Calculated properties

* ordered Al0.75Ga0.25As (space group P-43m): r2SCAN (remark: doubtful: it includes the strain energy of another functional's geometry) ΔH_mix relative to GaAs (F-43m) and AlAs (F-43m) 2.482 meV/atom